- Pb2AlTaO6 (Fm-3m, #225): DFT-HSE06 (remark: without LO-TO splitting) ω_max(Γ) 848 1/cm
- RbLiCdO2 (P3m1): DFT-HSE06 calculated electronic band gap 2.70 eV
- Ba2SeH2 (I4/mmm, #139): HISS cell volume per atom 24.1 Å^3/atom
- Zr2V3Ir (R-3m, #166): DFT-HSE06 cell volume per atom 16.3 Å^3/atom
- KTaF6 (Fm-3m): DFT-PBEsol total (electronic + ionic) dielectric constant 3.5
- Ba3V2O8 (R-3m), -0.75% uniaxial strain along [1-100]: DFT-r2SCAN lowest zone-center optical phonon frequency (negative if imaginary) 41.26 1/cm, average high-frequency dielectric constant 3.686, mean long-wavelength refractive index 1.920
- MgGeZn2SO3 (Pmm2): r²SCAN+rVV10 (remark: doubtful) effective mass of electrons 0.64 mₑ
- Sr2Nb2S7 (Cmc2_1, #36): DFT-r2SCAN cell volume per atom 24.3 Å^3/atom
- B5P3AsSb (R3m, #160): DFT-PBEsol elastic stiffness c44 114.2 GPa, Poisson's ratio (Hill) 0.173, theoretical Vickers hardness (H_v, empirical model) 18.21 GPa, speed of sound (longitudinal, polycrystalline) 8.387 km s⁻¹, aggregate shear-wave velocity V_S 5.271 km s⁻¹, θ_D from elastic constants 732.0 K
- RbAgTe (P6_3/mmc, #194): DFT-PBEsol elastic stiffness c13 10.77 GPa, elastic stiffness c33 27.02 GPa, elastic stiffness c44 11.68 GPa, Poisson's ratio (Hill) 0.257, speed of sound (longitudinal, polycrystalline) 2.994 km s⁻¹, aggregate shear-wave velocity V_S 1.714 km s⁻¹
- Ba4SeTe3 (Cmmm, #65): QSGW calculated minimum direct energy gap 2.838 eV
- Mo3WO8 (Pm-3m, #221): HISS (remark: doubtful: the cells may be in different spin or electronic states, so their differences needn't come from the stated change) largest normal-mode wavenumber at the simulation cell's Brillouin-zone center 750.6 1/cm